| Crystal | Space group | Functional | Result | observed |
|---|---|---|---|---|
| orthorhombic Sc2SbS | Pnma | the Boltzmann equation for a metal (on r2SCAN's electron-phonon coupling, with PBEsol's spin-orbit correction) | r2SCAN electron mean free path at 300 K, including any spin-orbit correction 8.4 nm; phonon-limited electrical resistivity at 300 K 43.84 uOhm cm; electrical resistivity of a square nanowire 8 nm wide at 300 K (r2SCAN, with any SOC correction) 65.4 uOhm cm; Drude relaxation time at 300 K (r2SCAN, with any spin-orbit correction) 22.3 fs; ratio of worst-direction to best-direction resistivity in r2SCAN, after any SOC correction 2.80; electrical resistivity due to phonon scattering at 300 K in the direction of highest conductivity (r²SCAN plus any spin-orbit coupling correction) 33.55 uOhm cm | - |
| C40 tantalum digermanide | - | the Boltzmann equation for a metal (on r2SCAN's electron-phonon coupling, with PBEsol's spin-orbit correction) | r2SCAN electron mean free path at 300 K, including any spin-orbit correction 5.5 nm; phonon-limited electrical resistivity at 300 K 43.52 uOhm cm; electrical resistivity of a square nanowire 8 nm wide at 300 K (r2SCAN, with any SOC correction) 56.6 uOhm cm; Drude relaxation time at 300 K (r2SCAN, with any spin-orbit correction) 7.8 fs; ratio of worst-direction to best-direction resistivity in r2SCAN, after any SOC correction 1.08; electrical resistivity due to phonon scattering at 300 K in the direction of highest conductivity (r²SCAN plus any spin-orbit coupling correction) 41.33 uOhm cm | resistivity 70.5 μΩ cm (298 K) |
| C40 niobium disilicide | - | phonons alone in r2SCAN, at 300 K | r2SCAN electron mean free path at 300 K, including any spin-orbit correction 8.1 nm; phonon contribution to the electrical resistivity at 300 K at the r2SCAN level, with any spin-orbit coupling (SOC) correction included 30.87 uOhm cm | - |
| orthorhombic Sc4P3S | Cmmm | phonons alone in r2SCAN, at 300 K | r2SCAN electron mean free path at 300 K, including any spin-orbit correction 16.2 nm; phonon contribution to the electrical resistivity at 300 K at the r2SCAN level, with any spin-orbit coupling (SOC) correction included 13.71 uOhm cm | - |